DFT results

PET-OMAD-S (machine-learned potential) run on PbCdSSe (R3m) (remark: without LO-TO splitting) finished: highest phonon wavenumber at q = 0 (without LO–TO splitting) = 207 1/cm
r2SCAN+D4 run on ordered InSe₀.₅S₀.₅ (P-3m1) (remark: without LO-TO splitting) finished: highest phonon wavenumber at q = 0 (without LO–TO splitting) = 279 1/cm
EAM (force field) run on Fe₂PtNi (Pmmm) (remark: without LO-TO splitting) finished: highest phonon wavenumber at q = 0 (without LO–TO splitting) = 280 1/cm
PET-MAD-S 1.6 (machine-learned potential) run on Hf2TiC3 (P-3m1) (remark: without LO-TO splitting) finished: highest phonon wavenumber at q = 0 (without LO–TO splitting) = 679 1/cm
PET-MAD-S 1.6 (machine-learned potential) run on Pb4SnS4Se (I4mm) (remark: without LO-TO splitting) finished: highest phonon wavenumber at q = 0 (without LO–TO splitting) = 235 1/cm
MACE-MPA-0 (machine-learned potential) run on CaMnZn₂ (P4/nmm) (remark: doubtful: it relaxed to a cell whose proportions differ from the given one's by over 8%; without LO-TO splitting) finished: highest phonon wavenumber at q = 0 (without LO–TO splitting) = 211 1/cm
SevenNet-0 (machine-learned potential) run on Ti₃TaNi₂Al₆ (P2/m) (remark: without LO-TO splitting) finished: highest phonon wavenumber at q = 0 (without LO–TO splitting) = 352 1/cm
DFT (PBEsol) run on In₂Ga₂As₃Sb (R3m) (remark: without LO-TO splitting) finished: highest phonon wavenumber at q = 0 (without LO–TO splitting) = 251 1/cm